Calculated properties

Q: What does rev-vdW-DF2 give for the reaction Mo((CH3)3CN)2(N(CH3)2)2* → Mo((CH3)3CN)2(CH3NCH2)(N(CH3)2)* + H* on Mo(110) precovered with 9.1 NH per nm² (1.75 nm² of surface per periodic cell) (remark: this method missed its lab check on clean surfaces' barriers; the layer rearranges into a higher form than its reference, and a lower one may exist)?
A: The energy of the transition state relative to the gas-phase reactant is -0.23 eV.

Task: estimate the ωB97M-V//r2SCAN+rVV10 result for the reaction O-H* + HfCp(NMe2)3 → O-Hf(C5H5)(NMe2)2* + HNMe2 (HfCp(NMe2)3 = (cyclopentadienyl)tris(dimethylamido)hafnium) at a full inhibitor layer of butylamine (bound by BuNH2 + OH* → C4H10N* + H2O; 4.2 per nm²), less one molecule per cell, on amorphous HfO2 surface with an OH density of 6.7 nm⁻² (cell footprint 1.19 nm²) (remark: not checked against measurements; a surface atom is drawn up, over an unknown barrier; one patch of a glass that a learned potential made; the top may be a constrained point on the way into the layer).
Answer: transition-state energy (relative to the separated reactants) 0.57 eV and shift of the transition-state energy by the inhibitor (inhibited less uninhibited surface, each at its best site) 2.38 eV

Q: What does LAK on r2SCAN geometries give for 3C-SiC (space group F-43m) doped with 1.5×10²¹ cm⁻³ Ge occupying 3.12% of the C sites (periodically repeated neutral dopants, lattice constants fixed at the undoped r2SCAN values, no SOC) (remark: not checked against measurements; the valence band edge is ill-defined)?
A: The theoretical mean energy of the impurity band in the gap (above the valence band edge) is 0.35 eV, the theoretical bottom of the impurity band in the gap (above the valence band edge) is 0.18 eV, the theoretical top of the impurity band in the gap (above the valence band edge) is 0.53 eV, the filling of the impurity band in the gap is 100 %, the share on Ge of the impurity band in the gap is 25 % and the share on Ge's neighbors of the impurity band in the gap is 17 %.

Task: estimate the r2SCAN+rVV10 on rev-vdW-DF2 geometries result for an ordered monolayer of the phosphonic acid C6H7O3P (R-PO(OH)2 → RPO3* + H2, R = phenyl) on bare W(110) (4.72 molecules per nm², 2 per cell) (remark: not checked against measurements).
Answer: reaction energy per molecule (from the uncoated surface and the gas, negative if favourable) -3.97 eV and work function of the uncoated surface 5.01 eV

Q: What does CCSD(T)//ωB97X-D3(BJ) give for electron-impact cracking of ReO2(OH) gas to ReO(OH)⁺ + O + 2e⁻ (remark: not checked against measurements; some of this molecule's thresholds have a large triples correction)?
A: The thermochemical threshold energy at 0 K is 15.38 eV.

Q: What does r2SCAN give for an O atom (neighbours Zn at 2.03 Å (which has 4 O), Zn at 2.06 Å (4 O), Zn at 2.11 Å (5 O), In at 2.38 Å (6 O)) in amorphous indium zinc oxide with an atomic In:Zn ratio of 1:2 (quenched, defect-free, sample ID 1) (remark: not checked against measurements; a learned potential made the glass)?
A: The initial-state O 1s binding-energy shift (relative to its element's mean in the defect-free film) is 0.26 eV.

Task: estimate the r2SCAN+rVV10 result for the band of the Si-N stretch of NH2 bonded to Si (mixed with the motion of the slab's own bonds; 3 modes per cell) at the reacting site before the step N-H* + Hf(NEtMe)4 → N-Hf(NEtMe)3* + HNEtMe on β-Si3N4(0001) with 6.0 NH2/nm² and 6.0 NH/nm² (cell covering 1.5 square nanometres).
Answer: mean length of the stretching bonds 1.728 Å, Cartesian force constant between the bond's two atoms (along the bond) 20.2 eV/Å² and share of the named motion in the band 66 %

Task: estimate the HSE06 on r2SCAN geometries result for a Ga atom (bonded to 4 O at 1.80 to 1.93 Å) (the lower in coupling of 2 such) in amorphous gallium zinc oxide with an atomic Ga:Zn ratio of 2:1 (quenched, defect-free, sample ID 2) (remark: such values missed their lab check; a learned potential made the glass; the sign means little, as η is near 1).
Answer: quadrupole coupling C_Q of ⁷¹Ga -24.6 MHz

Q: What does PBE0-D3(BJ)//ωB97X-D3(BJ) give for gaseous GeMe2 (name: dimethylgermanium) (remark: not checked against measurements; a structure keeps a stray imaginary mode)?
A: The vertical ionization energy is 8.16 eV, the adiabatic ionization energy is 7.73 eV, the vertical electron affinity is 0.49 eV and the adiabatic electron affinity is 0.58 eV.

Task: estimate the r2SCAN result for a Ge DB backed by three Ge atoms near the Ge(001)/GeO2 interface (1.5 Å into the Ge from interface 2, total charge +1, reaction: Ge-H + H on an anion → bare Ge + H2) (remark: one path at one site in one model; the reactants have a lower arrangement; only H's modes are counted; not checked against measurements).
Answer: zero-point correction to the forward barrier (with hydrogen) -0.118 eV, zero-point correction to the forward barrier (with deuterium) -0.084 eV, zero-point correction to the reverse barrier (with hydrogen) -0.008 eV, zero-point correction to the reverse barrier (with deuterium) -0.005 eV, zero-point correction to the reaction energy (with hydrogen) -0.111 eV and zero-point correction to the reaction energy (with deuterium) -0.078 eV

Q: What does DD-PBE0 + transition-state theory with r2SCAN prefactors give for V_O in a-In-Ga-Zn-O (In:Ga:Zn = 1:2:1) (S6 (171-atom structural model)) (remark: a learned potential made the glass; not checked against measurements)?
A: The activation energy of the defect's diffusivity (charge +2, 100 to 400 °C) is 1.41 eV and the log10 of the diffusivity's Arrhenius prefactor in cm²/s (charge +2, 100 to 400 °C) is -0.9.

Task: estimate the binary-encounter-Bethe (BEB) theory on Hartree-Fock orbitals with an ωB97M-V threshold result for gaseous GeCl3(NEtMe) (name: trichloro(ethylmethylamino)germane) (remark: not checked against measurements).
Answer: electron-impact ionization rate coefficient (Maxwellian electrons, kT = 2 eV) 3.6e-16 m³/s, electron-impact ionization rate coefficient (Maxwellian electrons, kT = 3 eV) 3.3e-15 m³/s, electron-impact ionization rate coefficient (Maxwellian electrons, kT = 5 eV) 2.4e-14 m³/s and electron-impact ionization rate coefficient (Maxwellian electrons, kT = 10 eV) 1.4e-13 m³/s

Q: What does r2SCAN+rVV10 give for wurtzite AlN with In on 4.17% of the cation sites and Lu on 4.17% of the cation sites (stress-free, one quasi-random Al44In2Lu2N48 cell)?
A: The density is 3.917 g/cm³, the effective polar phonon frequency (perpendicular to c) is 653 cm-1 and the effective polar phonon frequency (along c) is 593 cm-1.

Task: estimate the LC-ωPBE-D3(BJ)/SMD//B3LYP-D4 result for the aqueous reaction CH3C(O)OOH + Si(OH)(NH2)(SiH3)2 → CH3COOH + Si(OH)(NH2)(SiH3)(OSiH3) (undissociated molecules at 1 mol/L in pure water, no explicit solvent) (remark: checked against only a few measurements).
Answer: Gibbs energy of reaction at 25 °C -531.9 kJ/mol

Q: What does r2SCAN+rVV10 give for Bi 2-atom cluster on dimerized Si(100)-(2×1) carrying a single H on every dimer atom (most stable isomer lying flat on the surface)?
A: The shortest Bi-Bi distance within the cluster is 2.66 Å, the shortest distance to a surface H atom is 3.10 Å, the net Bader charge on the cluster is 0.06 e, the net Hirshfeld spin moment on the cluster is 0.0 μB and the adhesion energy against the free cluster frozen in this shape (positive if bound) is 0.28 eV.

Q: What does ωB97M-V//ωB97X-D3(BJ) give for the gas-phase fragmentation of WI5⁺ to I⁺ and neutral WI4 (remark: not checked against measurements; includes a large, rough spin-orbit shift; unsure, as CCSD(T) disagrees; a ground state's spin is unsure; the ion may have a lower form)?
A: The dissociation energy at 0 K is 3.05 eV.

Task: estimate the a mean-field microkinetic model on optB88-vdW//rev-vdW-DF2 (worse than guessing on published processes) result for thermal atomic layer deposition of RhSi from cyclopentadienylbis(ethylene)rhodium(I) and then Si3H8 on the silicon-terminated RhSi(011) surface (MnP structure, b < a < c) (doses: 10 Pa for 2 s then 100 Pa for 10 s, with 5 s purges) (remark: this model missed its lab check; the model has no sink for the precursor's carbon, so any that stays limits growth; self-limited growth, with solid C favoured).
Answer: net Rh growth per cycle (400 °C) 5.0 atoms/nm² and net Si growth per cycle (400 °C) 6.6 atoms/nm²

Q: What does B2GP-PLYP-D3(BJ)//ωB97X-D3(BJ) give for the reaction Co(SiCl3)(CO)4(g) + e⁻ → Co(CO)4⁺(g) + SiCl3(g) + 2e⁻ (remark: not checked against measurements; the double hybrid and the other functionals disagree; a ground state's spin is unsure)?
A: The thermochemical threshold energy at 0 K is 12.01 eV.

Task: estimate the r2SCAN result for an In atom (bonded to 5 O; 3.83 Å from the defect) at an O vacancy holding one H (charge -1; as H on metal; the missing O was bonded to 2 Ga and 1 Zn; nearest metals Ga at 1.4 Å, Ga at 1.4 Å, Zn at 1.9 Å, Ga at 3.8 Å and In at 3.8 Å) in low-density a-InGaZnO4 (ρ = 5.24 g/cm³) (remark: such values missed their lab check, which had only other elements; a learned potential made the glass; metals trap two of the electrons, and in HSE06 such forms are almost never as stable as charge +1).
Answer: quadrupole coupling C_Q of ¹¹⁵In 260 MHz and field-gradient asymmetry η 0.37

Q: What does optB88-vdW//rev-vdW-DF2 give for the surface reaction CH3CH2CH3(a) → CH3CH2CH2(a) + H(a) on the Si termination of TiSi(210) (unit cell axes b < c < a) (remark: the same calculation in rev-vdW-DF2 missed its lab check)?
A: The activation barrier from the adsorbed reactant is 1.14 eV and the energy of the transition state relative to the gas-phase reactant is 0.65 eV.

Task: estimate the LDA result for a 3-layer stack of H-MoTe2 in AbA BcB CaC stacking (stacking written from the bottom layer up, anion sites capitalized) (remark: not checked against measurements).
Answer: lattice constant (fixed at the lone layer's) 3.465 Å, electrostatic potential step (vacuum above minus below) -139.2 mV and out-of-plane 2D polarization (positive upward) -1.233 pC/m

Q: What does scalar-relativistic ωB97M-V give for a two-atom system of uncharged Kr and Tl in free space (lowest-energy electronic solution found, head-on encounter, energy as ECM) (remark: not checked against measurements; lacks spin-orbit coupling, which matters here)?
A: The distance of closest approach (at 1 eV) is 2.551 Å, the distance of closest approach (at 3 eV) is 2.236 Å, the distance of closest approach (at 10 eV) is 1.876 Å, the distance of closest approach (at 30 eV) is 1.557 Å and the distance of closest approach (at 100 eV) is 1.231 Å.

Task: estimate the r2SCAN+rVV10 result for tetragonal (P42/nmc) HfO2 with Ca on 6.25% of the cation sites and compensating vacancies on 3.12% of the O sites (clamped to the polar phase's (111) plane at +2% biaxial strain, in its own lowest orientation, one quasi-random Hf30Ca2O62 cell) (remark: not checked against measurements; the tetragonal cell is distorted, and is tetragonal only on average).
Answer: mean optical permittivity 4.62

Task: estimate the r2SCAN result for wurtzite Al0.75Sc0.25N with P on 2.08% of the anion sites (stress-free, one quasi-random Al36Sc12PN47 cell, single domain) (remark: not checked against measurements).
Answer: piezoelectric constant e33 2.13 C/m², piezoelectric constant e31 -0.66 C/m², piezoelectric constant e15 -0.23 C/m² and piezoelectric constant e31,f of a clamped film -1.70 C/m²

Task: estimate the rev-vdW-DF2 result for the surface reaction MoOBr(ads) → MoO(ads) + Br(ads) on the Mo/N-terminated (001) plane of β-Mo2N (remark: this method missed its lab check; the saddle has no imaginary mode on a rigid slab).
Answer: activation barrier from the adsorbed reactant 0.74 eV

Q: What does HISS give for a vacancy of P in zinc-blende InP [F-43m] (net spin 0 μB at charge +3 and 1 μB at charge +2) (remark: one charge is never the lowest (negative U); such barriers missed their lab check, and real ones can be far lower)?
A: The Marcus capture barrier (electron capture at charge +3) is 0.18 eV, the classical capture barrier from the configuration-coordinate curves (hole capture at charge +2) is 0.01 eV and the Marcus capture barrier (hole capture at charge +2) is 0.01 eV.

Task: estimate the B2GP-PLYP-D3(BJ)//ωB97X-D3(BJ) result for the gas-phase dissociative ionization e⁻ + Ge(OH)(OiPr) → Ge(OiPr) + OH⁺ + 2 e⁻ (remark: not checked against measurements).
Answer: thermochemical threshold energy at 0 K 17.43 eV

Q: What does HSE06 give for monoclinic (P21/c) ZrO2 with Y on 3.12% and Sc on 3.12% of cation sites and compensating vacancies on 1.56% of O sites (fully relaxed, single Zr30YScO63 SQS) (remark: not checked against measurements)?
A: The theoretical band gap (counting any defect levels) is 5.15 eV.

Q: What does r2SCAN with semicore states give for a Zn atom (bonded to 5 O at 1.97 to 2.36 Å) in amorphous In-Ga-Zn oxide (In:Ga:Zn = 1:1:4) (defect-free, quenched sample 4) (remark: such values missed their lab check; a learned potential made the glass)?
A: The quadrupole coupling C_Q of ⁶⁷Zn is 27.3 MHz.

Q: What does rev-vdW-DF2//r2SCAN+rVV10 give for an inhibitor layer of acetylacetone (enol) (bound by Hacac → C5H7O2* + ½ H2) on bare Co(0001) slab (cell footprint 1.47 nm²) (remark: r2SCAN+rVV10 missed its lab check on layers' densities and losses)?
A: The saturation coverage (until sites run out or further molecules gain over 0.9 eV less than the first) is 2.7 molecules per nm².

Task: estimate the a collision-limit estimate on r2SCAN-D4//PBE0-D3(BJ) result for the gas-phase reaction Ru(allyl)2(cod) → Ru(allyl)(cod) + allyl (cod: 1,5-cyclooctadiene) (remark: not checked against measurements).
Answer: log10 of an upper bound on the high-pressure rate constant in s⁻¹ (200 °C) -2.6, log10 of an upper bound on the high-pressure rate constant in s⁻¹ (300 °C) 1.6 and log10 of an upper bound on the high-pressure rate constant in s⁻¹ (400 °C) 4.5

Q: What does HSE06 on r2SCAN geometries give for an O atom (bonded to 1 In and 2 Ga; 3.87 Å from the defect) at interstitial H (charge -1; as a hydroxyl; nearest metals In at 2.3 Å, In at 2.5 Å, Zn at 2.5 Å, In at 2.6 Å and In at 2.8 Å) in amorphous 4:2:3 indium-gallium-zinc oxide (remark: such values missed their lab check; a learned potential made the glass; metals trap two of the electrons, and in HSE06 such forms are almost never as stable as charge +1)?
A: The quadrupole coupling C_Q of ¹⁷O is 5.53 MHz.